YPb$_{2}$ in Cmcm was studied in derived from the RPA on formation and cohesion (on PBEsol's orbitals), where its RPA formation energy of the compound per Pb atom equals -0.73 eV.